DFT results

Within HSE06, neutral Rh_Mg (next to 1 Ir, 4 Mg, 3 Rh and 3 Sn) in hexagonal IrMg₄RhSn₂ (P-6m2) (32-atom supercell, referenced to the pure elements) (remark: doubtful: it includes the strain energy of another functional's geometry) is found to have a formation enthalpy of 0.2 eV. Within PBEsol, neutral V_Ni (site 1 of 4) in rhombohedral InNi₈Sc₃ (R3m) (calculated in a cell of 36 atoms) (remark: doubtful: it relaxed to a cell whose proportions differ from the given one's by over 8%) is found to have a density of electronic states g(E) within roughly 0.4 eV on either side of the Fermi level of 0.823 states/eV per atom. Within r2SCAN+rVV10, the (110) face of monoclinic indium orthoniobate (C2/m) (film 11.1 angstroms in thickness) is found to have an electron affinity χ of 3.4 eV. The (101) face of tetragonal Au₄Cu (I4/mmm) (film 5.7 angstroms in thickness) was studied in LDA, where its density of electronic states g(E) within roughly 0.2 eV on either side of the Fermi level equals 0.279 states/eV per atom. Within LDA, the (010) face of orthorhombic In₂MgRh₃ (Cmmm) (film 20.1 angstroms in thickness) (remark: doubtful: it includes the strain energy of another functional's geometry) is found to have a surface formation energy of 1.8 J/m². Sn_Ge in monoclinic strontium orthogermanate (P2₁/c) (substituted fraction x = 1/4) was studied in PBEsol, where its energy of substitution equals 1.7 eV. Within PBEsol, Ti_La in m-lanthanum orthovanadate (substituted fraction x = 1/4) is found to have a net spin magnetisation per cell of 1 μ_B and a largest single-site spin moment (m_max) of 0.315 μ_B. Within HSE12s, the (10-10) face of hexagonal ruthenium monoboride (P6₃/mmc) (film 12.3 angstroms in thickness) is found to have a calculated energy gap of 0.0 eV.